tetragonal Sr2Pt4CuSb3 (P-4m2) was studied in DFT (r2SCAN), where its R(450 nm) equals 49 %, its R(550 nm) equals 47 %, its R(633 nm) equals 51 % and its R(650 nm) equals 51 %.
Within DFT (r2SCAN), tetragonal LaYSi (P4/nmm) is found to have a R(450 nm) of 43 %, a R(550 nm) of 51 %, a R(633 nm) of 48 % and a R(650 nm) of 47 %.
tetragonal Pd4Ag3Sb (I4/mmm) was studied in DFT (r2SCAN), where its R(450 nm) equals 54 %, its R(550 nm) equals 56 %, its R(633 nm) equals 60 % and its R(650 nm) equals 60 %.
tetragonal CaPd2Al2 (I4/mmm) was studied in DFT (r2SCAN), where its R(450 nm) equals 61 %, its R(550 nm) equals 70 %, its R(633 nm) equals 77 % and its R(650 nm) equals 77 %.
Within DFT (r2SCAN), rhombohedral BaAg3 (R-3m) is found to have a R(450 nm) of 56 %, a R(550 nm) of 59 %, a R(633 nm) of 62 % and a R(650 nm) of 63 %.
Within DFT (r2SCAN), orthorhombic FePtAl (Cmcm) is found to have a R(450 nm) of 47 %, a R(550 nm) of 55 %, a R(633 nm) of 61 % and a R(650 nm) of 62 %.
Within DFT (r2SCAN), monoclinic Y3Cu3Ga8 (C2/m) is found to have a R(450 nm) of 56 %, a R(550 nm) of 59 %, a R(633 nm) of 59 % and a R(650 nm) of 59 %.
monoclinic AgPdSe4 (P2/c) was studied in DFT (r2SCAN), where its R(450 nm) equals 44 %, its R(550 nm) equals 43 %, its R(633 nm) equals 42 % and its R(650 nm) equals 42 %.
cubic Ba4Mg6F19 (I23) was studied in DFT (r2SCAN), where its R(450 nm) equals 1 %, its R(550 nm) equals 2 %, its R(633 nm) equals 3 % and its R(650 nm) equals 2 %.
tetragonal Sc2AuGa (P4/mmm) was studied in DFT (r2SCAN), where its R(450 nm) equals 43 %, its R(550 nm) equals 44 %, its R(633 nm) equals 44 % and its R(650 nm) equals 45 %.
Within DFT (r2SCAN), tetragonal YPd14In (P4/mmm) is found to have a R(450 nm) of 56 %, a R(550 nm) of 59 %, a R(633 nm) of 65 % and a R(650 nm) of 66 %.
Within DFT (r2SCAN), cubic MnNiCuIn (F-43m) is found to have a R(450 nm) of 44 %, a R(550 nm) of 42 %, a R(633 nm) of 54 % and a R(650 nm) of 56 %.
Within DFT (r2SCAN), trigonal Fe2Co3Ge (P-3m1) is found to have a R(450 nm) of 52 %, a R(550 nm) of 54 %, a R(633 nm) of 60 % and a R(650 nm) of 62 %.
Within DFT (r2SCAN), tetragonal Cu5Ag2 (I4/mmm) is found to have a R(450 nm) of 63 %, a R(550 nm) of 69 %, a R(633 nm) of 79 % and a R(650 nm) of 81 %.
Within DFT (r2SCAN), tetragonal Ni9Cu2Ga (P4/mmm) is found to have a R(450 nm) of 60 %, a R(550 nm) of 63 %, a R(633 nm) of 65 % and a R(650 nm) of 66 %.
Sc6Au2ON (Fm-3m) was studied in DFT (r2SCAN), where its R(450 nm) equals 42 %, its R(550 nm) equals 51 %, its R(633 nm) equals 50 % and its R(650 nm) equals 48 %.
Within DFT (r2SCAN), tetragonal TiV5Mo4 (P4/mmm) is found to have a R(450 nm) of 54 %, a R(550 nm) of 59 %, a R(633 nm) of 58 % and a R(650 nm) of 59 %.
Within DFT (r2SCAN), Ti6MnTe2 (P-62m) is found to have a R(450 nm) of 51 %, a R(550 nm) of 51 %, a R(633 nm) of 56 % and a R(650 nm) of 57 %.
Within DFT (r2SCAN), La6Mg4Pd13 (Im-3m) is found to have a R(450 nm) of 43 %, a R(550 nm) of 51 %, a R(633 nm) of 51 % and a R(650 nm) of 50 %.
Within DFT (r2SCAN), tetragonal Sc3Rh5Pd2P2 (I4/mmm) is found to have a R(450 nm) of 51 %, a R(550 nm) of 56 %, a R(633 nm) of 56 % and a R(650 nm) of 55 %.
Within DFT (r2SCAN), orthorhombic Y3Zn9Sn2 (Immm) is found to have a R(450 nm) of 56 %, a R(550 nm) of 55 %, a R(633 nm) of 57 % and a R(650 nm) of 59 %.
Rb2CdNpO6 (Fm-3m) was studied in DFT (r2SCAN), where its R(450 nm) equals 28 %, its R(550 nm) equals 18 %, its R(633 nm) equals 14 % and its R(650 nm) equals 14 %.
Within DFT (r2SCAN), Rh3PtGe4 (Pm) is found to have a R(450 nm) of 50 %, a R(550 nm) of 51 %, a R(633 nm) of 50 % and a R(650 nm) of 50 %.
rhombohedral Sc4TiTa3N8 (R-3m) was studied in DFT (r2SCAN), where its R(450 nm) equals 51 %, its R(550 nm) equals 77 %, its R(633 nm) equals 82 % and its R(650 nm) equals 83 %.
monoclinic Sr2AgGa2 (C2/m) was studied in DFT (r2SCAN), where its R(450 nm) equals 50 %, its R(550 nm) equals 56 %, its R(633 nm) equals 55 % and its R(650 nm) equals 56 %.
CuV4S8 (F-43m) was studied in DFT (r2SCAN), where its R(450 nm) equals 33 %, its R(550 nm) equals 32 %, its R(633 nm) equals 39 % and its R(650 nm) equals 40 %.
Within DFT (r2SCAN), tetragonal TaCrPt6 (P4/mmm) is found to have a R(450 nm) of 59 %, a R(550 nm) of 56 %, a R(633 nm) of 60 % and a R(650 nm) of 60 %.
Within DFT (r2SCAN), tetragonal BaCu6As4 (I4/mmm) is found to have a R(450 nm) of 20 %, a R(550 nm) of 21 %, a R(633 nm) of 69 % and a R(650 nm) of 72 %.
MgMnRuGa (F-43m) was studied in DFT (r2SCAN), where its R(450 nm) equals 55 %, its R(550 nm) equals 56 %, its R(633 nm) equals 54 % and its R(650 nm) equals 53 %.
Within DFT (r2SCAN), rhombohedral YMg2Au4Al (R-3m) is found to have a R(450 nm) of 67 %, a R(550 nm) of 66 %, a R(633 nm) of 67 % and a R(650 nm) of 68 %.
ScFe4Sn (F-43m) was studied in DFT (r2SCAN), where its R(450 nm) equals 51 %, its R(550 nm) equals 54 %, its R(633 nm) equals 61 % and its R(650 nm) equals 59 %.
SrCa (Pmma) was studied in DFT (r2SCAN), where its R(450 nm) equals 61 %, its R(550 nm) equals 57 %, its R(633 nm) equals 59 % and its R(650 nm) equals 59 %.